First-principles data

ruthenium thermal ALD on the Ru(10-15) surface by alternating RuO4 and Si2H6 pulses, doses: 10 Pa for 2 s then 100 Pa for 10 s, with 5 s purges
functional: a mean-field microkinetic model on r²SCAN+rVV10//rev-vdW-DF2 (worse than guessing on published processes)
remark: this model missed its lab check; every site acts as a step edge in the model; saturation is unsure, as dense layers rebuild the surface; no growth of Ru, with solid SiO2 favoured; that may be false, as this functional puts deposition too far uphill
net Ru growth per cycle (100 °C): 0.00 atoms/nm²
net Ru growth per cycle (200 °C): 0.00 atoms/nm²
net Ru growth per cycle (300 °C): 0.00 atoms/nm²
net Ru growth per cycle (400 °C): 0.12 atoms/nm²